First-principles data

La2PtRh [Amm2, no. 38]
functional: r2SCAN meta-GGA
plasma frequency: 4.40 eV
RMS Fermi velocity: 5.99 ×10⁵ m/s
electrical resistivity times electron MFP: 15.6 ×10⁻¹⁶ Ω m²
smallest principal plasma frequency: 3.93 eV
max. plasma freq.: 4.66 eV
ρ_0λ along the best axis: 13.9 ×10⁻¹⁶ Ω m²

TiFe14Ga [Cmmm]
functional: r2SCAN meta-GGA
avg. Bader charge (Ti): 1.21 e
avg. Bader charge (Fe): -0.07 e
avg. Bader charge (Ga): -0.23 e

Ag2BaZn3 [P6/mmm, no. 191]
functional: r2SCAN meta-GGA
interband part of Im ε(ω) at a photon energy of 3 eV: 5.0
interband part of Im ε(ω) at a photon energy of 5 eV: 5.1

Br6Li2PbSr [R3, no. 146]
functional: r2SCAN+rVV10 shifted to the HSE06 gap
refractive index for 589 nm light polarised normal to the c axis: 2.02
refractive index n_c at 589 nm: 1.97

Cl6KW [C2/c, no. 15]
functional: r2SCAN+U+rVV10
energy above the hull (EAH): 0.0 meV/atom
ρ: 3.31 g cm⁻³

CuGeY2 [P2_1/m, no. 11]
functional: r2SCAN meta-GGA
mean atomic volume: 22.4 Å^3/atom

C8H10Br3NO8Pb [P-1, no. 2]
functional: r2SCAN+rVV10
energy above the hull (EAH): 199 meV/atom
E_coh per atom: 4.54 eV per atom
ρ: 3.26 g cm⁻³
SOC-corrected formation energy: -0.653 eV per atom

C16H11ClO2 [P-1, no. 2]
functional: r2SCAN+rVV10
average electron effective mass: 4.50 mₑ

MnPd9V2 [P4/mmm, no. 123]
functional: r2SCAN meta-GGA
elastic stiffness constant C11: 228 GPa
elastic stiffness constant C12: 154 GPa
elastic stiffness constant C13: 145 GPa
elastic stiffness constant C33: 223 GPa
elastic stiffness constant C44: 98.7 GPa
elastic stiffness constant C66: 108 GPa

AgCuIn2S8Sn2 [Imm2, no. 44]
functional: r2SCAN meta-GGA
first-neighbor distance r(Cu–S): 2.34 Å
first-neighbor distance r(Ag–S): 2.45 Å
first-neighbor distance r(Sn–S): 2.54 Å
first-neighbor distance r(In–S): 2.59 Å

LiYGa4 [P-6m2]
functional: r2SCAN meta-GGA
lightness (L*): 81
a* value: 2
b*: 0.00
CIELAB chroma C*: 2

Zn4Ga [C2/m]
functional: r2SCAN meta-GGA
Zn 3d electron count per atom (filled states): 10
occupied Zn 3d band center relative to the Fermi level: -7.84 eV
Ga 4s electron count per atom (filled states): 1.7
occupied Ga 4s band center relative to the Fermi level: -6.63 eV
Ga 4p electron count per atom (filled states): 3.3
occupied Ga 4p band center relative to the Fermi level: -3.77 eV

C6H6CaCl2N2O [Pc, no. 7]
functional: r2SCAN+rVV10
first-neighbor distance r(H–Cl): 2.29 Å

B4ErRh [Pbam, no. 55]
functional: r2SCAN meta-GGA
nearest-neighbour B–B distance: 1.72 Å
first-neighbor distance r(Rh–B): 2.24 Å
first-neighbor distance r(Er–B): 2.60 Å

B2BaLaO6 [R-3, no. 148]
functional: r2SCAN meta-GGA
optical reflectivity R at 450 nm: 5 %
optical reflectivity R at 550 nm: 3 %
optical reflectivity R at 633 nm: 4 %
optical reflectivity R at 650 nm: 6 %

Cl9K3Mg2Pu [P-3m1, no. 164]
functional: r2SCAN+U
energy above the hull (EAH): 60 meV/atom
ρ: 2.87 g cm⁻³

LaGd2Mg3Pd2Au [Amm2]
functional: r2SCAN meta-GGA
first-neighbor distance r(Mg–Au): 2.73 Å
first-neighbor distance r(Mg–Pd): 2.87 Å
first-neighbor distance r(Gd–Pd): 3.07 Å
first-neighbor distance r(La–Pd): 3.08 Å

Mg2Pd3 [P4/mmm, no. 123]
functional: r2SCAN meta-GGA
interband part of Im ε(ω) at a photon energy of 3 eV: 7.8
interband part of Im ε(ω) at a photon energy of 5 eV: 4.5

Br2I2PbTl2 [I4/mmm, no. 139]
functional: r2SCAN+rVV10
first-neighbor distance r(Pb–Br): 2.89 Å
first-neighbor distance r(Pb–I): 3.16 Å
first-neighbor distance r(Tl–I): 3.27 Å

BaSc4O6 [Cmcm]
functional: r2SCAN meta-GGA
resistivity–mean free path product along the worst axis: 43.2 ×10⁻¹⁶ Ω m²

BrLi3S3Te [R3m, no. 160]
functional: r2SCAN meta-GGA
Bader volume averaged over Li sites: 3.9 Å^3
Bader volume averaged over Te sites: 29.1 Å^3
Bader volume averaged over S sites: 36.8 Å^3
Bader volume averaged over Br sites: 39.5 Å^3

In2MoO10Te2 [P2_1/c, no. 14]
functional: HSE06 hybrid DFT
calculated E_gap: 3.92 eV

AuLaSrZn [F-43m, no. 216]
functional: r2SCAN meta-GGA
lightness (L*): 84
a* value: -6
b*: 12
CIELAB chroma C*: 13

AgCa2Se4Y [P2/m, no. 10]
functional: r2SCAN+rVV10
E_f: -1.83 eV per atom

Ca2MnN2 [C2/m]
functional: r2SCAN meta-GGA
elastic shear modulus: 49.8 GPa
Young's modulus of elasticity: 125 GPa
ν: 0.25
ρ: 3.48 g cm⁻³
bulk modulus: 84.0 GPa
universal elastic anisotropy (A_U): 0.30

BIr2Si2Sr2 [C2/m, no. 12]
functional: r2SCAN meta-GGA
remark: metallic, and in good metals electrons carry most of the heat
Pugh's ductility index (B/G): 1.64
longitudinal speed of sound: 4.13 km s⁻¹
transverse speed of sound: 2.39 km s⁻¹
average acoustic velocity: 2.66 km s⁻¹
Debye temp.: 289 K
minimum lattice thermal conductivity κ_min: 0.66 W m⁻¹ K⁻¹

BaGeS3 [P21/c]
functional: r2SCAN+rVV10
average electron effective mass: 0.73 mₑ

Cs2Rb2SeTe [P4mm, no. 99]
functional: r2SCAN+rVV10 shifted to the HSE06 gap
refractive index for 589 nm light polarised normal to the c axis: 1.99
refractive index n_c at 589 nm: 2.00

AgAu6Zn2 [C2/m, no. 12]
functional: r2SCAN meta-GGA
E_f: -0.12 eV per atom

BiPdIn2S6 [P21/m]
functional: r2SCAN+rVV10
Bi 6s partial density of states at the Fermi level per eV per Bi atom: 0.00
Bi 6p partial density of states at the Fermi level per eV per Bi atom: 0.003
Pd 4d partial density of states at the Fermi level per eV per Pd atom: 0.29
In 5s partial density of states at the Fermi level per eV per In atom: 0.002
In 5p partial density of states at the Fermi level per eV per In atom: 0.004
S 3p partial density of states at the Fermi level per eV per S atom: 0.090

SrMnSeO6 [P312]
functional: HSE06 hybrid DFT
calculated E_gap: 4.07 eV

La2Pd2RhSn3Y [Amm2, no. 38]
functional: r2SCAN meta-GGA
Sn 5p electron count per atom (filled states): 2.8
occupied Sn 5p band center relative to the Fermi level: -2.51 eV